Calculated properties

When monoclinic Sr₂Sb₂O₇ (strontium pyroantimonate) (space group C2/m) is calculated with PET-OMat-S (machine-learned potential), the wavenumber of the lowest-lying optical phonon at the Brillouin zone centre (negative if imaginary) is 82.39 1/cm.
We ran LDA on tetragonal PtAgRu₆ intermetallic (space group P4/mmm) (same cell size and shape as PtAgCu₆) and found that its density of states N(E) averaged over approximately EF ± 0.2 eV is 1.084 states/eV per atom.
When Mg2La2Sb2O (space group I4/mmm) is calculated with MACE-MPA-0 (machine-learned potential), the wavenumber of the lowest-lying optical phonon at the Brillouin zone centre (negative if imaginary) is 66.60 1/cm.
When hexagonal IrSb (iridium antimonide) (space group P6₃mc) is calculated with r²SCAN, the density is 10.50 g/cm3, the mean nearest-neighbour distance is 2.533 Å, the lattice parameter a is 3.919 Å, the unit-cell parameter c is 7.467 Å and the shortest interatomic distance involving Ir is 2.533 Å.
When Hg2SnSiP4 (space group I-4) (on the lattice of Hg2GeSiP4) is calculated with MS2, the calculated band gap Eg is 1.2 eV.
We ran PBEsol on trigonal Hg₅Se₄Te (space group P3m1) (uniaxial [0001] strain of -1%) and found that its V/N is 30 Å3/atom.
We ran rVV10 on monoclinic C₄H₆N₂Se₃ (space group P2₁/c) and found that its V/N is 13 Å3/atom.
When SnSi3O8 (space group Immm) is calculated with PBEsol, the harmonic mean of the directional hole effective masses is 1.315 m₀.
We ran PBEsol on orthorhombic Ta₃V₃N₁₀ (tantalum vanadium nitride) (space group Amm2) (ε_biax = -0.5% in the (001) plane) and found that its harmonic mean of the directional hole effective masses is 0.347 m₀, its strain energy is 0.696 meV per atom and its mean in-plane stress σ∥ (positive = tensile) is -1.741 GPa.
When tetragonal Zr₂N₂O (space group I4/mmm) is calculated with PBEsol, the bulk modulus B0 is 157 GPa.
When cubic Mo₇Ru intermetallic (space group Im3̄m) (same cell size and shape as V₇Ru) is calculated with rMS-RPBEl, the calculated band gap Eg is 0.0 eV.
When trigonal Ca₃Sc₃Ge₂TaO₁₄ (space group P321) is calculated with TM (remark: doubtful: it includes the strain energy of another functional's geometry), the formation energy per atom is -2.9 eV atom⁻¹.
When triclinic Na₂Ba₂UO₂S₄ (space group P1̄) (uniaxial [001] strain of +1.2%) is calculated with r²SCAN, the harmonic mean of the directional hole effective masses is 1.708 m₀.
We ran r²SCAN on orthorhombic PtPd intermetallic (space group Pmmn) and found that its V/N is 15 Å3/atom.
We ran r²SCAN on tetragonal Tl₂VCl₅Br (space group I4mm) and found that its electron spin polarization in an energy window around EF is 100 % and its largest on-site spin moment is 1.133 μB.
When orthorhombic Cd₇Cu intermetallic (space group Fmmm) is calculated with PBEsol, the wavenumber of the lowest-lying optical phonon at the Brillouin zone centre (negative if imaginary) is 32.70 1/cm.
When cubic Ti₃SiC (space group Pm3̄m) is calculated with rSCAN (remark: doubtful: it includes the strain energy of another functional's geometry), the formation energy per atom is -0.7 eV atom⁻¹.
When orthorhombic NbCo intermetallic (space group Pnma) is calculated with MACE-MPA-0 (machine-learned potential), the V/N is 14 Å3/atom.
When C5Cl3MnO5Sn (space group P21/c) (-1% biaxial strain in the (001) plane) is calculated with rVV10, the strain energy is 0.305 meV per atom and the mean in-plane stress σ∥ (positive = tensile) is -0.252 GPa.
When tetragonal AuIn₂AsS₂ (space group I4̄m2) is calculated with mBEEF, the V/N is 26 Å3/atom.
When monoclinic P₂S₃ (diphosphorus trisulfide) (space group P2₁/c) (same cell size and shape as As₂S₃) is calculated with r2SCAN+D3(BJ), the harmonic mean of the directional hole effective masses is 1.538 m₀.
We ran HSE06 on cubic Na₃TeF (space group Pm3̄m) and found that its me* is 0.25 m₀.
When tetragonal Ni₂Nb₂Si₃Ge (space group P4mm) is calculated with AM05, the formation energy per atom is -0.3 eV atom⁻¹.
When tetragonal Pb₂Mg₂SSe₃ (space group P4mm) (ε_biax = -1.5% in the (110) plane) is calculated with HSE06, the calculated band gap Eg is 1.5 eV.